DFT results

crystal & symmetry & functional & volume [Å³ per atom] \\
\hline
CrS2 & P-3m1, trigonal & r2SCAN+rVV10 & 17.2 \\